Ru(chd)(CO)$_2$*-decorated amorphous HfO$_2$ (6.7 OH per nm²), made by Ru(chd)(CO)$_3$ → Ru(chd)(CO)$_2$* + CO, H2 adsorbed, simulation cell cross-section 1.19 nm² by transition-state theory on optB88-vdW//r²SCAN+rVV10 (remark: not checked against measurements; one patch of a glass that a learned potential made) => E$_a$(molecular desorption, 250 °C) in the Arrhenius rate law 0.03 eV, log10 of the rate constant for non-dissociative desorption in s⁻¹ at 150 °C 12.7, log10 of the rate constant for non-dissociative desorption in s⁻¹ at 250 °C 12.8, log10 of the rate constant for non-dissociative desorption in s⁻¹ at 350 °C 12.8, log10 of the rate constant for non-dissociative desorption in s⁻¹ at 450 °C 12.8
bare W(110) surface, bis(ethylbenzene)molybdenum adsorbed on a full inhibitor layer of aniline (bound by aniline → C6H6N* + ½ H2; 2.7 per nm²), less one molecule per cell,, simulation cell cross-section 1.48 nm² by r²SCAN+rVV10 (remark: not checked against measurements; a structure isn't fully relaxed; crowded by its periodic images) => molecular E$_{ads}$, negative for exothermic adsorption -1.06 eV
amorphous SiO2 with 4.1 OH per nm², reaction [C6H5O3P]H* + MoO2Cl2 → [C6H5O3P]MoO2Cl* + HCl at a full inhibitor layer of phenylphosphonic acid (bound by PhPO3H2 + OH* → PC6H6O3* + H2O; 3.4 per nm²), 1.45 nm² cell by ωB97M-V//r²SCAN+rVV10 (remark: not checked against measurements; one patch of a glass that a learned potential made; the slab has a lower form) => apparent barrier (transition state vs. separated reactants) -0.04 eV, transition-state energy relative to the adsorbed state 1.22 eV, overall reaction energy, separated reactants to separated products -0.58 eV
bare Ru(0001), bis(1-dimethylamino-2-propoxo)copper adsorbed, 1.57 nm² cell by optB88-vdW//r²SCAN+rVV10 (remark: not checked against measurements; the adsorbed molecule has a nearly broken bond) => molecular E$_{ads}$, negative for exothermic adsorption -4.17 eV
native cobalt oxide, modelled as wurtzite CoO(0001) with 5.7 bridging OH/nm², reaction HfCl4 → HfCl3* + Cl* at a full inhibitor layer of (dimethylamino)trimethylsilane (bound by SiMe3(NMe2) + H* → SiC3H9* + C2H7N; 2.8 per nm²), less one molecule per cell,, 1.40 nm² surface unit cell, gas-phase pressure of 10 Pa by transition-state theory on optB88-vdW//r²SCAN+rVV10 (remark: not checked against measurements; this method nearly closes the oxide's gap; with estimated vibrations) => Arrhenius activation energy referenced to the adsorbed state at 250 °C 0.27 eV, log10(k/s⁻¹) from the adsorbed state at 250 °C 10.5, decadic logarithm of the reverse reaction rate constant, k in s⁻¹, at 250 °C 9.5, log10(r$_{fwd}$ / s⁻¹) per site at 250 °C, reverse reaction neglected 4.1
disordered RuO$_2$ layer on Ru(0001), with 3.8 OH per nm² (a model of ruthenium's native oxide), tricarbonyl(trimethylenemethane)ruthenium adsorbed on a full inhibitor layer of pyridine (bound by pyridine → pyridine*; 1.9 per nm²), less one molecule per cell,, simulation cell cross-section 1.57 nm² by optB88-vdW//r²SCAN+rVV10 (remark: not checked against measurements; its electronic state is in doubt; one patch of a glass that a learned potential made) => molecular E$_{ads}$, negative for exothermic adsorption -1.19 eV
bare Mo(110) surface, reaction HfCp2Me2 → C12H15Hf* + H* (by C-H scission; HfCp2Me2 = bis(cyclopentadienyl)dimethylhafnium), simulation cell cross-section 1.12 nm² by rev-vdW-DF2//r²SCAN+rVV10 (remark: not checked against measurements; other bonds change too) => ΔE$_r$ for forming the adsorbed products from the non-interacting reactants -3.53 eV
bare Cu(111) surface, (cyclopentadienyl)trimethoxohafnium adsorbed on a full inhibitor layer of butanethiol (bound by BuSH → C4H9S* + ½ H2; 6.1 per nm²), 1.48 nm² surface unit cell, gas-phase pressure of 10 Pa by transition-state theory on r²SCAN+rVV10 (remark: not checked against measurements; with estimated vibrations) => log10 θ$_{eq}$ of the intact molecule at 250 °C, neglecting reactions -11.3
bare TiN(100), reaction Mo(CO)6 → Mo(CO)5* + CO* at a full inhibitor layer of butylphosphonic acid (bound by BuPO3H2 → PC4H10O3* + ½ H2; 5.6 per nm²), less one molecule per cell,, 1.78 nm² cell by r²SCAN+rVV10 (remark: not checked against measurements; a surface atom is drawn up, over an unknown barrier; from a constrained structure, not a true saddle; its electronic state is in doubt) => transition-state energy relative to the adsorbed state 5.66 eV
amorphous InGaZnO$_4$ with 6.9 OH/nm², bis(ethylbenzene)molybdenum adsorbed, 1.16 nm² surface unit cell, gas-phase pressure of 10 Pa by transition-state theory on optB88-vdW//r²SCAN+rVV10 (remark: not checked against measurements; an electron probably moves on adsorption; one patch of a glass that a learned potential made; the slab has a lower form) => log10 θ$_{eq}$ of the intact molecule at 250 °C, neglecting reactions -0.2
amorphous WO3 with 4.1 OH per nm² (a model of tungsten's native oxide), carrying the product of O-H* + Mo(MeCp)(CO)2(NO) → O-Mo(CO)2(NO)* + MeCpH, reaction Mo(CO)2(NO)* + H2 → MoH(CO)2(NO)* + H* (with that H on an atom that held the fragment), 1.46 nm² cell by optB88-vdW//r²SCAN+rVV10 (remark: not checked against measurements; a lower path may exist; includes a rearrangement of the surface; one patch of a glass that a learned potential made; the path was followed in a higher electronic state; the precursor's own reaction is doubtful) => transition-state energy relative to the adsorbed state 1.56 eV
amorphous Al$_2$O$_3$ with 7.2 OH/nm², Mo(CO)6 adsorbed on a full inhibitor layer of octylphosphonic acid (bound by OctPO3H2 → OctPO3H2*; 4.5 per nm²), less one molecule per cell,, simulation cell cross-section 1.11 nm² by rev-vdW-DF2//r²SCAN+rVV10 (remark: not checked against measurements; one patch of a glass that a learned potential made; the reference layer relaxed to a lower form; the slab has a lower form) => molecular E$_{ads}$, negative for exothermic adsorption -0.51 eV